| formula | space group | method | bandwidth of hyperbolic dispersion [eV] | mean interband ε″ (800–2500 nm) |
|---|---|---|---|---|
| Er1 Ni10 Si2 | P4/nmm | r2SCAN | 0.00 | 49 |